First-principles data

Crystal & Space group & Theory & a-axis length [Å] & b [Å] & Unit-cell parameter c [Å] & Lattice angle β [°] \\
\hline
Ti$_{3}$O$_{5}$(OH)$_{2}$ (protonated trititanate) & #12 & rVV10 & 15.942 & 3.759 & 9.551 & 98.31 \\